Simulation summary

When fluorine interstitial at the 90° Shockley partial in germanium (Fd-3m, no. 227) (Burgers vector 1/6⟨112⟩, line along ⟨110⟩, glide plane (111), core structure: glide set, with the single-period reconstruction, one defect per 16.1 Å of line) is calculated with HSE06 on r2SCAN geometries (remark: not checked against measurements; an electronic state is unsure), the ground-state charge of the core-segregated defect with E_F at the middle of the band gap is -1 e, the most stable charge state in the bulk with the Fermi level at mid-gap is -1 e, the core-site defect level (+1/-1) above bulk E_v is 0.23 eV and the Fermi level above the bulk VBM at which the defect in the bulk changes between charge states +1 and -1 is 0.14 eV.

We ran r2SCAN-D4/SMD//B3LYP-D4 on the aqueous cleavage of the Ti-O bond of Ti(OH)3-OTi(OH)3 (a cluster model of TiO2) by acid hydrolysis with H3O⁺ (6 further explicit waters, etchant at 1 mol/L, hydrolysis) (remark: this method missed its lab check; the change with temperature is unreliable; the metal has fewer neighbors than in many solids, so may react far more easily than its film; the metal may hold too few waters; ωB97M-V's barriers on metals are below measured ones; forms with a further bridge, which can be much lower, were left out) and found that its log10(k_Eyring/s⁻¹) per bond at 80 °C with 1 mol/L etchant is 4.1 and its log10(k_Eyring/s⁻¹) per bond at 160 °C with 1 mol/L etchant is 5.7.

We ran r2SCAN ΔSCF on r2SCAN+rVV10 geometries on a surface In atom (bonded to 3 P, and to N of the adsorbate; 0.2 Å below the adsorbate-free surface's top heavy atom; one of 2 alike) beside reacted Sn(NMe2)4 (split into C6H18N3Sn (on In) and C2H6N (on P)) on bare InP(110) (coverage 0.68 per nm²) (remark: its lab check passed, but had no case like this; other products may be lower) and found that its In 3d5/2 BE shift from the substrate signal is -0.01 eV, its In 3d5/2 core-level shift excluding final-state screening, relative to the same line of the substrate is -0.20 eV and its core-hole screening contribution to the In 3d5/2 BE shift relative to the substrate signal is 0.19 eV.

We ran HISS on a nearest-neighbor F_i–F_C pair in 4H-silicon carbide (at a cubic (k) C lattice site, total spin moment 1 μB in the +1 charge state and 0 μB in the 0 charge state) (remark: this method missed its lab check) and found that its donor level (0/1+) above E_v is 3.25 eV and its donor level (0/1+) below E_c is 0.43 eV.

We ran RPBE on Zn_3/W2N(001), tetragonal β-Mo2N prototype, unterminated (most favorable adsorption geometry found, cluster unreacted with the surface) (remark: the same calculation in r2SCAN+rVV10 missed its lab check; the surface is metastable, as it has a lower form) and found that its island binding energy per atom with respect to well-separated adatoms (> 0 if bound) is -0.04 eV, its energy to remove one atom from the cluster as an isolated adatom is 0.31 eV, its energy per atom relative to the bulk metal is -0.29 eV and its per-atom atomization energy of the supported cluster, to free atoms and the bare surface is 1.03 eV.

We ran DFT-HSE06 on an interstitial H atom near the interface of a GeO2 layer on Ge(001) (depth 0.3 Å in amorphous GeO2 measured from interface 2, 1 O bonds in the +1 charge state, 1 Ge bonds in the -1 charge state, E_F at VBM(Ge), chemical potential from isolated H2) (remark: one site in one model; not checked against measurements) and found that its defect formation energy in charge state +1 is -0.40 eV.

When a Ga atom (bonded to 4 O at 1.83 to 1.87 Å) (the 2nd highest in coupling of 3 such) in amorphous Ga-Zn oxide (Ga:Zn = 1:2) (defect-free, quenched sample 5) is calculated with DFT-r2SCAN (remark: such values missed their lab check; a learned potential made the glass), the ⁷¹Ga quadrupolar coupling constant C_Q is 11.7 MHz and the EFG asymmetry parameter η is 0.45.

When the formation of Mo(NH)(PF3)2* and PF3* from Mo(NH)(PF3)3* on the Mo/N-terminated (001) facet of β-phase Mo2N is calculated with harmonic transition-state theory on rev-vdW-DF2 (remark: this method missed its lab check on barriers; only an estimate, as no saddle converged), the log10 of the forward rate constant in s⁻¹ at 200 °C is 13.0, the log10 of the forward rate constant in s⁻¹ at 300 °C is 13.0, the log10 of the forward rate constant in s⁻¹ at 400 °C is 12.9 and the log10 of the reverse rate coefficient in s⁻¹ per surface site at 300 °C, for unit coverages of the reacting species is 12.6.

When I loss from SiH2I2* to give SiH2I* and I* on the Si-terminated (111) facet of NiSi2 already carrying 8.7 Cl adatoms per nm² (surface cell area 1.15 nm²) is calculated with optB88-vdW//rev-vdW-DF2 (remark: not checked against measurements; the surface itself rearranges; the layer rearranges into a higher form than its reference, and a lower one may exist; an adsorbed state may be short-lived), the energy of reaction with all species adsorbed separately is 1.46 eV.

We ran G0W0 from r2SCAN + r2SCAN relaxation energies on Fe_i in ferroelectric orthorhombic hafnium oxide (remark: a lower state may be missing; less sure for a partly filled d or f shell; the host's gap may be too narrow; not converged with the cell's size; not checked against measurements) and found that its triple donor level (2+/3+) above E_v is 2.34 eV and its double acceptor level (2-/1-) above E_v is 5.46 eV.

When a freestanding 1.26-nm-thick (001)-oriented thin film of iridium monosilicide (Pnma, no. 62) (16 atomic layers thick, Si surface and Ir subsurface layers 0.89 Å apart on each side before relaxation, [010] transport at 300 K, resolved by projection onto atom-centered spheres) is calculated with DFT-r2SCAN, the fraction of the ballistic conductance carried by layer 1 from the top (Si) is 2.8 %, the fraction of the ballistic conductance carried by layer 2 from the top (Ir) is 9.1 %, the fraction of the ballistic conductance carried by layer 3 from the top (Ir) is 16.6 %, the fraction of the ballistic conductance carried by layer 4 from the top (Si) is 1.4 %, the fraction of the ballistic conductance carried by layer 5 from the top (Si) is 1.1 % and the fraction of the ballistic conductance carried by layer 6 from the top (Ir) is 9.2 %.

We ran DD-PBE0 on HSE06 geometries on Ga_Zr in baddeleyite (zirconia) (charge +2, spin 3/2, about C1 symmetry, nucleus: O with 3 Zr at 2.09 to 2.17 Å and 1 O at 2.30 Å, 5.15 Å from the atom with the most spin) (remark: a lower, rearranged state exists) and found that its ¹⁷O Fermi contact term is -15.2 MHz, its A_dip(¹⁷O) (A∥ = A_iso + 2A_dip) is -16.6 MHz, its ¹⁷O quadrupole coupling constant is -4.62 MHz and its local spin population from Voronoi analysis is 0.307 electrons.